DFT results

With r2SCAN, we obtain for dicalcium silicate (No. 70) a crystallographic density D_x of 3.12 g/cm3, a signed distance to the hull of all other phases (positive above) of 20 meV/atom and an E_coh per atom of 6.19 eV per atom. When Ca2SiO4 (monoclinic (belite), P21/c) is measured, the density is 3.28 g/cm³.
Calculations on Zn2ZrTiN4 (No. 6) with HSE06+D3 yield a theoretical minimum direct energy gap of 2.77 eV and a signed distance to the hull of all other phases (positive above) of 29 meV/atom.